{"compound": "amorphous InGaZnO4 of low density (5.53 g/cm³)", "system": "Zn atom (bonded to 4 O; to 5 O without the defect; 3.63 Å from the defect) at interstitial H (charge -1; as H on metal; nearest metals In at 1.7 Å, Ga at 2.9 Å, In at 2.9 Å, Ga at 3.4 Å and Ga at 3.5 Å)", "method": "LAK on r2SCAN geometries", "remark": "such values missed their lab check; a learned potential made the glass; usually not the lowest form at this charge; includes a lasting rearrangement of the glass", "electric quadrupole interaction constant C_Q(⁶⁷Zn) [MHz]": -17.2}